First-principles data

At the r2SCAN+rVV10 level, monoclinic PrB₂O₄Cl (P2₁) shows a bulk modulus of 76 GPa.
At the r²SCAN level, FeAl12 (Im-3) shows a bulk modulus of 89 GPa.
According to r²SCAN, bcc Cr has a bulk modulus of 108 GPa. Measurements on it find a bulk modulus of 160 GPa (bcc).
At the r2SCAN+U level, Cu2Ni5O8 (P4/mnc) shows a bulk modulus of 177 GPa.